Calculated properties

DFT (r2SCAN) predicts that Zr2N [R-3m] has a mean atomic volume of 16.4 Å3/atom.

r2SCAN+D4 predicts that Be3As2 [P63/mmc] has a mean atomic volume of 15.2 Å3/atom.